r²SCAN+rVV10//rev-vdW-DF2 gives the decomposition of *Rh(CH$_{2}$CHCH$_{2}$)(CO)$_{2}$ to *Rh(CO)$_{2}$ and *CH$_{2}$CHCH$_{2}$ on NH-modified Rh(111) (NH coverage 6.0 nm⁻²) (1.01 nm² cell) (remark: the same calculation in rev-vdW-DF2 missed its lab check on clean surfaces' barriers; the layer rearranges into a higher form than its reference, and a lower one may exist; the barrier may be too high, as the path starts above the reactants' lowest state; DFT didn't follow the whole path; the slab's lower magnetic state isn't used) an intrinsic activation energy of the surface step, from the adsorbed reactant of 1.23 eV.
r²SCAN+rVV10//rev-vdW-DF2 predicts that the reaction (CH3)2NNH2* → CH3N(CH2)NH2* + H* on Mo(110) precovered with 10.7 CO per nm² (1.12 nm² cell) (remark: the same calculation in rev-vdW-DF2 missed its lab check on clean surfaces' barriers; the barrier may be too high, as the path starts above the reactants' lowest state; further bonds break past the saddle) has an intrinsic activation energy of the surface step, from the adsorbed reactant of 1.36 eV and an E$_{TS}$(covered) − E$_{TS}$(clean), both relative to the gas phase of 1.26 eV.
r²SCAN+rVV10//rev-vdW-DF2 gives CH$_{3}$CH$_{2}$I(ads) → C$_{2}$H$_{5}$(ads) + I(ads) on Ir(111) with 1.9 nm⁻² of preadsorbed hexafluoroacetylacetonate (1.61 nm² cell, hfac: hexafluoroacetylacetonate) (remark: the same calculation in rev-vdW-DF2 missed its lab check on clean surfaces' barriers; further bonds break past the saddle) an intrinsic activation energy of the surface step, from the adsorbed reactant of 0.37 eV and a transition-state energy relative to the separately adsorbed products of 1.58 eV.
r²SCAN+rVV10//rev-vdW-DF2 gives the reaction CH3CH(CH3)OH* → CH3CH(CH2)OH* + H* on Ru(0001) precovered with 1.9 (MeCp) per nm² (1.59 nm² cell) (remark: the same calculation in rev-vdW-DF2 missed its lab check on clean surfaces' barriers) an intrinsic activation energy of the surface step, from the adsorbed reactant of 0.74 eV.